## N₂S₃O (Cc, no. 9), under 2 GPa
DD-r2SCANH results
calculated smallest direct gap: 3.939 eV